Computed values

* PdSbO4 [P2/c]: r2SCAN meta-GGA Pd 4d orbital occupancy per atom 8.1, mean energy of the filled palladium 4d states measured from the valence band edge -3.62 eV, Sb 5s orbital occupancy per atom 0.7, mean energy of the filled antimony 5s states measured from the valence band edge -9.69 eV, Sb 5p orbital occupancy per atom 1.1, mean energy of the filled antimony 5p states measured from the valence band edge -6.31 eV
* Pu3NpBa4O12 [R-3]: r2SCAN+U Pu 6d orbital occupancy per atom 1.5, mean energy of the filled plutonium 6d states measured from the valence band edge -3.80 eV, Pu 5f orbital occupancy per atom 4.8, mean energy of the filled plutonium 5f states measured from the valence band edge -1.56 eV, O 2p orbital occupancy per atom 4.9, mean energy of the filled oxygen 2p states measured from the valence band edge -3.04 eV
* MgIr2Zn [C2/m]: r2SCAN meta-GGA Ir 5d orbital occupancy per atom 8.3, centre of gravity of the occupied Ir 5d states with respect to the Fermi energy -2.85 eV, Zn 3d orbital occupancy per atom 10, centre of gravity of the occupied Zn 3d states with respect to the Fermi energy -7.62 eV
* Rb2AgBiF6 [P21/c]: r2SCAN meta-GGA Rb 4p orbital occupancy per atom 6.0, mean energy of the filled rubidium 4p states measured from the valence band edge -9.88 eV, Ag 4d orbital occupancy per atom 9.9, mean energy of the filled silver 4d states measured from the valence band edge -1.18 eV, Bi 6s orbital occupancy per atom 1.8, mean energy of the filled bismuth 6s states measured from the valence band edge -8.61 eV